First-principles data

β-N4Si3 (P63/m, #176), Fe_i center, spin magnetic moments of 2 and 3 μB in charge states 0 and -1, respectively, metastable in charge state 0 by HSE (remark: a lower electronic state was found; such values missed their lab check) → relaxation energy (charge 0, from the geometry of charge -1) 1.05 eV, Huang Rhys factor (charge 0, from the geometry of charge -1) 30, effective phonon energy (charge 0, along the 0/-1 configuration coordinate) 30 meV, relaxation energy (charge -1, from the geometry of charge 0) 0.83 eV, Huang Rhys factor (charge -1, from the geometry of charge 0) 25, effective phonon energy (charge -1, along the 0/-1 configuration coordinate) 27 meV
monoclinic HfO2 (P21/c, #14), Mn_Hf center, total spin moment of 4 μB in the +1 charge state and 3 μB in the 0 charge state by r²SCAN (remark: the spin is unsure; one charge would lose its carrier to a band; from an extrapolated curve; such values missed their lab check) → relaxation energy (charge +1, from the geometry of charge 0) 0.73 eV, Huang Rhys factor (charge +1, from the geometry of charge 0) 22
m-O2Zr, Si_Zr center, spin magnetic moments of 0 and 1 μB in charge states 0 and -1, respectively, metastable in charge state 0 by r²SCAN (remark: such values missed their lab check) → relaxation energy (charge 0, from the geometry of charge -1) 1.86 eV, Huang Rhys factor (charge 0, from the geometry of charge -1) 40, effective phonon energy (charge 0, along the 0/-1 configuration coordinate) 43 meV, effective phonon energy (charge -1, along the 0/-1 configuration coordinate) 25 meV
4H-CSi, O_i center, spin magnetic moments of 1 and 0 μB in charge states +1 and 0, respectively, metastable in charge state 0 by HSE (remark: from an extrapolated curve; such values missed their lab check) → relaxation energy (charge +1, from the geometry of charge 0) 1.21 eV, Huang Rhys factor (charge +1, from the geometry of charge 0) 27
alpha-quartz SiO2 (P3221), B on Si's site next to a vacancy of O, net spin 0 μB at charge +1 and 1 μB at charge 0, in a metastable form at charge 0 by HSE (remark: such values missed their lab check) → relaxation energy (charge +1, from the geometry of charge 0) 2.99 eV
cassiterite (O2Sn), W_Sn center, total spin moment of 0 μB in the +2 charge state and 1 μB in the +1 charge state by DD-r2SCAN (remark: such values missed their lab check) → relaxation energy (charge +2, from the geometry of charge +1) 0.94 eV, Huang Rhys factor (charge +2, from the geometry of charge +1) 20, effective phonon energy (charge +2, along the +2/+1 configuration coordinate) 39 meV, relaxation energy (charge +1, from the geometry of charge +2) 0.94 eV, Huang Rhys factor (charge +1, from the geometry of charge +2) 21, effective phonon energy (charge +1, along the +2/+1 configuration coordinate) 39 meV
Si, Pt_Si center, total spin moment of 1 μB in the +1 charge state and 0 μB in the 0 charge state by DD-r2SCAN (remark: the spin is unsure; such values missed their lab check) → relaxation energy (charge +1, from the geometry of charge 0) 0.14 eV, Huang Rhys factor (charge +1, from the geometry of charge 0) 11, effective phonon energy (charge +1, along the +1/0 configuration coordinate) 13 meV, relaxation energy (charge 0, from the geometry of charge +1) 0.17 eV, Huang Rhys factor (charge 0, from the geometry of charge +1) 8.8, effective phonon energy (charge 0, along the +1/0 configuration coordinate) 19 meV
zinc-blende SiGe (F-43m), Hg on Si's site, an ordered alloy, net spin 1 μB at charge -1 and 0 μB at charge -2 by r²SCAN (remark: less sure for a partly filled level; such values missed their lab check) → relaxation energy (charge -1, from the geometry of charge -2) 0.05 eV, Huang Rhys factor (charge -1, from the geometry of charge -2) 2.8, effective phonon energy (charge -1, along the -1/-2 configuration coordinate) 17 meV, relaxation energy (charge -2, from the geometry of charge -1) 0.05 eV, Huang Rhys factor (charge -2, from the geometry of charge -1) 3.0, effective phonon energy (charge -2, along the -1/-2 configuration coordinate) 18 meV
cubic diamond (C), As_C center, total spin moment of 0 μB in the +1 charge state and 1 μB in the 0 charge state by DD-r2SCAN (remark: such values missed their lab check) → relaxation energy (charge +1, from the geometry of charge 0) 0.17 eV, Huang Rhys factor (charge +1, from the geometry of charge 0) 3.2, effective phonon energy (charge +1, along the +1/0 configuration coordinate) 55 meV, relaxation energy (charge 0, from the geometry of charge +1) 0.09 eV, Huang Rhys factor (charge 0, from the geometry of charge +1) 2.3, effective phonon energy (charge 0, along the +1/0 configuration coordinate) 38 meV
AsGa, vanadium substituting for Ga, total spin moment of 2 μB in the 0 charge state and 3 μB in the -1 charge state by HISS (remark: such values missed their lab check) → relaxation energy (charge 0, from the geometry of charge -1) 0.19 eV, Huang Rhys factor (charge 0, from the geometry of charge -1) 12, effective phonon energy (charge 0, along the 0/-1 configuration coordinate) 15 meV, relaxation energy (charge -1, from the geometry of charge 0) 0.18 eV, Huang Rhys factor (charge -1, from the geometry of charge 0) 11, effective phonon energy (charge -1, along the 0/-1 configuration coordinate) 15 meV
wurtzite GaN (P63mc), Si on N's site, net spin 1 μB at charge +4 and 0 μB at charge +3, in a metastable form at charge +4 by DD-r2SCAN (remark: it has rearranged away from the named sites; one charge is never the lowest (negative U); the same atoms are lower as another defect; an unsure charge correction; such values missed their lab check) → relaxation energy (charge +4, from the geometry of charge +3) 0.66 eV, Huang Rhys factor (charge +4, from the geometry of charge +3) 22, effective phonon energy (charge +4, along the +4/+3 configuration coordinate) 26 meV, relaxation energy (charge +3, from the geometry of charge +4) 0.69 eV, Huang Rhys factor (charge +3, from the geometry of charge +4) 22, effective phonon energy (charge +3, along the +4/+3 configuration coordinate) 27 meV
cubic In2O3, Cu_In center, 6-coordinate In site, mean In–O bond length 2.19 Å, spin-only moments 2 μB (charge 0) and 1 μB (charge -1), charge 0 in a higher-lying local minimum by DD-r2SCAN (remark: such values missed their lab check) → relaxation energy (charge 0, from the geometry of charge -1) 0.94 eV, Huang Rhys factor (charge 0, from the geometry of charge -1) 23, effective phonon energy (charge 0, along the 0/-1 configuration coordinate) 36 meV, relaxation energy (charge -1, from the geometry of charge 0) 1.06 eV, Huang Rhys factor (charge -1, from the geometry of charge 0) 30, effective phonon energy (charge -1, along the 0/-1 configuration coordinate) 32 meV
alpha-Al2O3 (R-3c), interstitial Rh, net spin 0 μB at charge -1 and 1 μB at charge -2 by HSE (remark: the same atoms are lower as another defect; from an extrapolated curve; such values missed their lab check) → relaxation energy (charge -2, from the geometry of charge -1) 1.71 eV, Huang Rhys factor (charge -2, from the geometry of charge -1) 43
ordered Hf0.5Zr0.5O2 (Pc, #7), Cu_Hf center, spin magnetic moments of 3 and 4 μB in charge states +2 and +1, respectively, metastable in charge state +2 by HSE (remark: the same atoms are lower as another defect; may be a broken-symmetry spin state; one charge is never the lowest (negative U); the spin is unsure; from an extrapolated curve; such values missed their lab check) → relaxation energy (charge +2, from the geometry of charge +1) 0.95 eV, Huang Rhys factor (charge +2, from the geometry of charge +1) 29
GaInO4Zn (P2/m, #10), Ga_i center, cation-ordered structure, total magnetic moment 1 μB for q = +2 and 0 μB for q = +1, metastable configuration at q = +1 by r²SCAN (remark: one charge is never the lowest (negative U); the same atoms are lower as another defect; from an extrapolated curve; such values missed their lab check) → relaxation energy (charge +1, from the geometry of charge +2) 0.43 eV, Huang Rhys factor (charge +1, from the geometry of charge +2) 9.7
ordered Ge0.25Si0.75 (P-4m2, #115), Gd_Si center, chemically ordered alloy, 2g lattice site, coordination shell of 2 Si and 2 Ge with mean radius 2.38 Å by DD-RSH-CAM (remark: a charge may not be stable; unreliable, as a larger cell changes the relaxation energy greatly; this method missed its lab check on levels) → relaxation energy (electron capture at charge 0) 0.41 eV, mean phonon energy (electron capture at charge 0) 14 meV